DFT results

SnTeS₄ (P1̄, No. 2), P-1 order with 58% unlike pairs
functional: HSE06+D3
energy difference ΔE with respect to the C2/m ordered configuration: -5.870 meV per atom